- Na3Pb2La3Se8 (space group C222): r²SCAN magnetization M 0.0 μ_B/atom
- CsTe2Y3Zn4 (space group P-6m2): r²SCAN rms electron velocity at the Fermi level 3.58 10⁵ m/s, intermediate-to-minimum plasma frequency ratio 4.7
- CInNbZr (space group P-6m2): r²SCAN magnetization M 0.0 μ_B/atom
- BaPdSn3 (space group I4mm): r²SCAN highest Γ-point phonon frequency without LO–TO splitting 165 cm-1, wavenumber of the softest optical phonon 67 cm-1, frequency of Ba vibrating in phase with its periodic images 80 cm-1
- IrTe2Tl (space group R-3m): a learned potential, which relaxed it where DFT didn't V (MLIP-relaxed) 26.26 Å³/atom, ML-potential formation energy at its own relaxed geometry -0.220 eV per atom, energy above hull after MLIP-only relaxation 67 meV/atom
- AsNaRb2 (space group P63/mmc): r²SCAN E_form -0.5 eV per atom
- Cd2Os(CN)6 (cadmium hexacyanoosmate(II)) (space group P-31m): r2SCAN+rVV10 crystallographic density Dx 4.15 g/cc, energy relative to competing phases 140 meV/atom, crystal binding energy relative to isolated atoms 5.65 eV per atom
- KLa2O11Ta3 (space group P321): r²SCAN calculated band gap 4.3 eV